First-principles data

cubic trimolybdenum silicide (space group Pm-3n), vacancy-mediated hafnium diffusion, on the Mo sublattice, in a pair with one Mo vacancy by optB86b-vdW on r2SCAN geometries (remark: not checked against measurements) -> solute-vacancy binding energy (positive if they attract) 0.50 eV
amorphous 1:4:1 indium-gallium-zinc oxide, H atom (of a hydroxyl; nearest O at 1.002 and 1.67 Å; its O has Ga at 1.89 Å (which has 5 O), Ga at 1.90 Å (4 O)) at interstitial H (charge -1; as a hydroxyl; nearest metals Ga at 2.3 Å, Ga at 2.4 Å, Ga at 2.6 Å, Ga at 2.7 Å and Ga at 2.8 Å) by r2SCAN (remark: such values missed their lab check, which had only other elements; a learned potential made the glass; metals trap two of the electrons, and in HSE06 such forms are almost never as stable as charge +1; includes a lasting rearrangement of the glass) -> quadrupole coupling C_Q of ²H 0.186 MHz, field-gradient asymmetry η 0.12
the first transition state in the aqueous cleavage of the Si-O bond of Si(OH)2-O in the ring Si(OH)2O(SiH2O) (a cluster model of strained SiO2) by HF with H3PO4, 3 further explicit waters, etchant at 1 mol/L, its parts already together, associative path; at this point: Si-F forms and H transfer by ωB97M-V/SMD//B3LYP-D4 -> Si-O Wiberg bond order (bond to the leaving group) 0.62, intrinsic atomic orbital charge on the central Si 1.90 e, intrinsic atomic orbital charge on the leaving O -1.00 e, Si-F Wiberg bond order (forming bond) 0.19
BN (space group F-43m), vanadium (V, which isn't a vacancy) on B's site, net spin 0 μB at charge +2 and 1 μB at charge +1 by HSE06 -> mass-weighted displacement ΔQ between the charge states (+2/+1) 0.54 amu^½ Å, largest displacement of an atom between the charge states (+2/+1) 0.05 Å
hydroxyl-terminated α-Al2O3(0001) (15.3 μ-OH/nm²), band of the symmetric Ru-C stretch of C bonded to O and Ru (mixed with the skeletal bend at C bonded to O and Ru; one mode per cell) at the reacting site after the step Ru(chd)(CO)3 → Ru(chd)(CO)2* + CO (chd = 1,3-cyclohexadiene), A_cell = 1.4 nm² by PBEsol (remark: such values missed their lab check in r2SCAN+rVV10; the product may have lower forms) -> harmonic wavenumber 483 cm-1
β-Si3N4(0001) (NH2 6.0 nm⁻², NH 6.0 nm⁻²) with an added HF loading of 1.3 nm⁻², recoil ejection of HF from the surface, kick to the intact HF along the outward normal, no covalent anchoring, F sitting 0.94 Å lower than the highest atom, cell area 1.50 nm², 0 K by HSE06 on r2SCAN geometries (remark: not checked against measurements) -> frozen-atom removal energy (to take neutral HF far away with every atom frozen) 1.42 eV
Ce-substituted perovskite CaTiO3 (1 Ce on Ti sites per 8 formula units), relaxed to zero stress, space group P1, pseudocubic lattice a ≤ b ≤ c by PBEsol (remark: the same calculation in PBEsol on the r2SCAN+rVV10 structure missed its lab check) -> optical permittivity along a 5.80, optical permittivity along b 5.75, optical permittivity along c 5.71
a-InGaZnO4 terminated by OH at an areal density of 6.9 nm⁻², gain peak (mostly the umbrella of CH3 bonded to Si) in the infrared difference spectrum (after less before, reacting groups only, field normal to the surface, 20 cm-1 line width) of the step O-H* + O-SiMe2(NMe2)* → (O)2SiMe2* + HNMe2 (earlier: SiMe2(NMe2)2 binds at O-H and loses NMe2 as HNMe2), A_cell = 1.2 nm² by r2SCAN+rVV10 (remark: not checked against measurements; one small patch, and a learned potential made the glass; the product may have lower forms) -> infrared intensity gained (per cell, as that of one line of the same height) 5.4 km/mol
InP (space group F-43m), Ni on In's site at the P core of the perfect 60° dislocation, Burgers vector 1/2⟨110⟩, line along ⟨110⟩, glide plane (111), core structure: glide set, with a 5/7 ring and a single period, one defect per 16.7 Å of line by HSE06 on r2SCAN geometries (remark: the same calculation in r2SCAN missed its lab check in Si; includes the potential of a charged line, which depends on the cell) -> binding energy to the dislocation (positive if they attract, Fermi level 0.81 eV above the valence band) 1.03 eV, binding energy to the dislocation (positive if they attract, Fermi level 1.2 eV above the valence band) 0.25 eV
ZnS (space group F-43m), O on S's site at the S core of the 30° Shockley partial, Burgers vector 1/6⟨112⟩, line along ⟨110⟩, glide plane (111), core structure: glide set, unreconstructed, one defect per 15.2 Å of line by r2SCAN -> distance from O to its nearest atom (in the bulk, charge 0) 2.05 Å, Löwdin charge of O (in the bulk, charge 0) -1.24 e, relaxation volume (in the bulk, charge 0) -19.0 Å³
initially clean rutile SnO2(110) with 7.0 adsorbed HBr molecules per nm², A = 1.29 nm² per surface cell by r2SCAN+rVV10 (remark: a rebuilt layer, which a real surface needn't reach; sensitive to the slab's thickness) -> mean Bader charge before the modification (surface Sn bonded to 1 Br of the added atoms) 2.55 e, mean Bader charge after the modification (surface Sn bonded to 1 Br of the added atoms) 2.50 e, mean length of the intact back bonds to O before the modification (surface Sn bonded to 1 Br of the added atoms) 2.081 Å, mean length of the intact back bonds to O after the modification (surface Sn bonded to 1 Br of the added atoms) 2.055 Å
MIM structure with a monoclinic HfO2(010) dielectric, TiN(001) electrodes and 7.5 × 10¹⁴ cm⁻² of excess O, Ti atom (bonded to 4 N at 1.93 to 2.19 Å and 1 C at 2.08 Å; bonded to the added C; 0.3 Å into the electrode from the electrode's outer plane) at C on O's site (1.0 Å outside the electrode's outer plane) in a stack by PBEsol ΔSCF on r2SCAN geometries (remark: atoms' shifts narrowly missed their lab check; one small model of the interface; includes a wider rearrangement of the stack; atoms move off their sites) -> core-level Ti 2p3/2 binding energy (from the Fermi level, calibrated to one measured line) 455.70 eV, core-level Ti 2p binding-energy shift (relative to the mean line inside the electrode without the defect) 0.12 eV, initial-state part of the Ti 2p shift (relative to the mean line inside the electrode without the defect) -0.15 eV, final-state (screening) part of the Ti 2p shift (relative to the mean line inside the electrode without the defect) 0.27 eV
reaction Mo(CH2CHCH2)Cp(CO)2* + O* → Mo(cyclo[CCHCHCHCH])(CH2CHCH2)(CO)2* + OH* on Mo(111) by optB88-vdW//rev-vdW-DF2 (remark: this method puts whole depositions too far uphill) -> reaction energy (each species adsorbed separately) 0.48 eV
CF3C(O)2CC(CF3)O adsorbed on the Rh (100) facet by RPBE//rev-vdW-DF2 (remark: the same calculation in rev-vdW-DF2 missed its lab check) -> formation energy (against H2O(g), CH4(g), HF(g) and H2(g)) 13.00 eV
a single W adatom on Pd(100) by transition-state theory on PBEsol (remark: the same calculation in r2SCAN+rVV10 missed its lab check on barriers; the adatom is metastable, as it's lower once it enters or rearranges the surface) -> rate per path of hopping in the easiest direction (25 °C) 1.4e-29 s⁻¹, rate per path of hopping in the easiest direction (100 °C) 3e-21 s⁻¹, rate per path of hopping in the easiest direction (250 °C) 9.3e-12 s⁻¹, rate per path of hopping in the easiest direction (400 °C) 1.7e-06 s⁻¹
amorphous In-Zn oxide (In:Zn = 5:1), O atom (bonded to 3 In; 3.08 Å from the defect) at an O vacancy (charge 0; the missing O was bonded to 2 In and 2 Zn; nearest metals In at 1.6 Å, Zn at 1.9 Å, In at 2.2 Å, Zn at 2.7 Å and In at 3.8 Å) by HSE06 on r2SCAN geometries (remark: such values missed their lab check; a learned potential made the glass; it may ionize in a larger cell) -> quadrupole coupling C_Q of ¹⁷O 5.08 MHz
polar orthorhombic (Pca21) ZrO2 with N on 1.56% of the anion sites and F on 1.56% of the anion sites, stress-free, Zr32O62NF cell, uniform polarization reversal through the tetragonal structure by PBEsol (remark: not checked against measurements) -> switching barrier 42.1 meV per formula unit, energy of the reversed state relative to the start, with the dopants left in place 2.3 meV per formula unit, spontaneous polarization (half the charge switched along c) 52.7 μC/cm²
a-In2O3, O atom (bonded to 3 In; 3.75 Å from the defect) at interstitial H (charge -1; as a hydroxyl; nearest metals In at 2.5 Å, In at 2.6 Å, In at 2.6 Å, In at 2.7 Å and In at 3.0 Å) by r2SCAN (remark: such values missed their lab check; a learned potential made the glass; it may ionize in a larger cell; metals trap two of the electrons, and in HSE06 such forms are almost never as stable as charge +1; includes a lasting rearrangement of the glass) -> quadrupole coupling C_Q of ¹⁷O 5.34 MHz, field-gradient asymmetry η 0.60
rhombohedral antimony telluride (space group R-3m), tetradymite structure, uniaxial tension along [2-1-10], other stresses relaxed by rev-vdW-DF2 (remark: past the first instability in r2SCAN+rVV10) -> true tensile stress (at 7.5% tensile strain) 3.15 GPa, true tensile stress (at 10% tensile strain) 3.85 GPa, true tensile stress (at 12.5% tensile strain) 4.22 GPa, true tensile stress (at 15% tensile strain) 4.49 GPa, true tensile stress (at 17.5% tensile strain) 5.03 GPa, true tensile stress (at 20% tensile strain) 5.69 GPa
wurtzite zinc oxide (space group P6_3mc), lithium at an interstitial site paired with nitrogen replacing oxygen (Li_i–N_O), charge 0, Cs symmetry, atom: the defect's Li, with 2 O, 1 N and 6 Zn as neighbours by r2SCAN -> single-atom (Einstein) wavenumber (stiffest axis, with all other atoms held) 557 cm-1, single-atom (Einstein) wavenumber (middle axis, with all other atoms held) 518 cm-1, single-atom (Einstein) wavenumber (softest axis, with all other atoms held) 407 cm-1
H2 as a molecular interstitial in an amorphous oxide with cation composition In:Ga = 1:2, mean over sites beside voids by HSE06 + transition-state theory with r2SCAN prefactors (remark: a learned potential made the glass; not checked against measurements) -> log10 of the lowest-barrier hop's rate per second (charge 0, H2 moves to another place, at 100 °C) -0.3, log10 of the lowest-barrier hop's rate per second (charge 0, H2 moves to another place, at 250 °C) 3.3, log10 of the lowest-barrier hop's rate per second (charge 0, H2 moves to another place, at 400 °C) 5.3
the aqueous cleavage of the Si-Ge bond of SiH(OH)2-GeH3 (a cluster model of SiGe) by F⁻ with NH4⁺, 3 further explicit waters, etchant at 1 mol/L, its parts already together, associative path by ωB97M-V/SMD//B3LYP-D4 (remark: this method missed its lab check; ωB97M-V's barriers for Ge and SiGe are far above those from measured etch rates) -> gas-phase electronic part of the Gibbs energy barrier at 25 °C -51.9 kJ/mol, continuum solvation part of the Gibbs energy barrier at 25 °C 22.1 kJ/mol, zero-point part of the Gibbs energy barrier at 25 °C 8.7 kJ/mol, thermal enthalpy part of the Gibbs energy barrier at 25 °C -0.3 kJ/mol, entropic (-TΔS) part of the Gibbs energy barrier at 25 °C 52.9 kJ/mol
added Sb atom in a-Ni55W45, largest-void insertion with ionic relaxation, mean of the per-site values by RPBE on r2SCAN geometries (remark: not checked against measurements; a learned potential made the glass) -> solution energy (against bulk Sb) 0.87 eV, solution energy at the easiest hop's saddle (against bulk Sb) 2.53 eV
amorphous 3:1:1 indium-gallium-zinc oxide, O atom (bonded to 3 In; 2.64 Å from the defect) at interstitial H (charge -1; as a hydroxyl; nearest metals In at 2.6 Å, Zn at 2.8 Å, In at 2.8 Å, In at 2.9 Å and In at 3.0 Å) by HSE06 on r2SCAN geometries (remark: such values missed their lab check; a learned potential made the glass; it may ionize in a larger cell; metals trap two of the electrons, and in HSE06 such forms are almost never as stable as charge +1; includes a lasting rearrangement of the glass) -> quadrupole coupling C_Q of ¹⁷O 6.01 MHz